Simulation summary

According to GW (G0W0@r2SCAN), chalcopyrite-ordered Ga2SbAs has a calculated minimum direct energy gap of 1.08 eV, a QP renormalization factor Z_VBM of 0.77, a QP weight at the CBM of 0.77, a calculated E_g^SOC of 0.93 eV and a calculated minimum vertical band gap in the presence of SOC of 0.93 eV. As measured, GaAs0.5Sb0.5 (alloy, F-43m) has a band gap of 0.81 eV.

According to r2SCAN, TiTa4Fe5 in P4/mmm has a second-order elastic constant C11 of 323 GPa, a second-order elastic constant C12 of 124 GPa, a second-order elastic constant C13 of 125 GPa, a second-order elastic constant C33 of 322 GPa, a second-order elastic constant C44 of 78.9 GPa and a second-order elastic constant C66 of 80.3 GPa.

At the r2SCAN+rVV10 level, Ba3SnS5 in I4/mcm shows a m_e* of 0.84 mₑ.

According to r2SCAN, BaAg2VSeS3 in P1 has an Ag 4d partial density of states at the Fermi level per eV per Ag atom of 0.026, a Ba 5d partial density of states at the Fermi level per eV per Ba atom of 0.021, a V 3d partial density of states at the Fermi level per eV per V atom of 0.39, a Se 4p partial density of states at the Fermi level per eV per Se atom of 0.066 and a S 3p partial density of states at the Fermi level per eV per S atom of 0.061.

According to r2SCAN+rVV10, NaReH2Cl8 in P-1 has a ΔH_f of -1.00 eV per atom.

At the r2SCAN+rVV10 level, RbAuI2 in R-3m shows an average Bader volume per Rb atom of 30.4 Å3, an average Bader volume per Au atom of 37.5 Å3 and an average Bader volume per I atom of 53.1 Å3.

At the r2SCAN+rVV10 level, Ba3ZnIn in Cmcm shows a net magnetic moment μ of 0.00 μ_B/atom.

At the r2SCAN+rVV10 level, Cm2BrCl5 in Pm shows a Cm–Cl nearest-neighbor distance of 2.84 Å and a Cm–Br nearest-neighbor distance of 2.99 Å.